Calculated properties

[HSE06 hybrid DFT] Sr3NbFe2S9 [P-3m1, trigonal] (remark: doubtful: it includes the strain energy of another functional's geometry): formation energy = -1.12 eV/atom